First-principles data

HSE06 on r2SCAN geometries run on low-density amorphous InGaZnO₄ (4.75 g/cm³), O atom (bonded to 2 In and 1 Zn; 3.26 Å from the defect) at interstitial H (charge -1; as H on metal; nearest metals Zn at 1.6 Å, In at 2.5 Å, Zn at 2.7 Å, Zn at 3.0 Å and In at 3.1 Å) (remark: such values missed their lab check; a learned potential made the glass; usually not the lowest form at this charge; includes a lasting rearrangement of the glass) finished: NQCC C_Q for ¹⁷O = 5.02 MHz